DFT results

formula & symmetry & case & functional & calculated band gap [eV] \\
\hline
Ta₂NbMo₈ (0 0 1) surface & C2/m & 6.8 Å thick film & r2SCAN & 0.00 \\
HfZrBi (1 1 0) surface & I4mm & 10.6 Å thick film & HSEsol+SOC & 0.00 \\
manganese mononitride & I4/m & - & HSE06 & 0.00 \\
LuWN₃ & C2/c & - & PBEsol & 2.07 \\
Sr₄O₃F₂ (0 1 0) surface & C2/m & 5.4 Å thick film & HSE06 & 2.46 \\
MgZr₃Ru₂ & P4/mmm & - & r2SCAN & 0.00 \\
Cu2HPS4 & P1 & - & HSE12s & 2.56 \\
Heusler HfPd₂Sn & Fm3̄m & - & HISS & 0.00 \\
CaH2PbO2Br2 & Cm & - & PBEsol & 3.13 \\
Hf₂TiNbN₄ (1 0 0) surface & I4̄m2 & 8.8 Å thick film & HSE06 & 0.00 \\
MgAg2Cu & I-4m2 & - & PBEsol & 0.00 \\
TaMo₂CN₂ (112̄0) surface & P6̄m2 & 5.8 Å thick film & GAM & 0.00 \\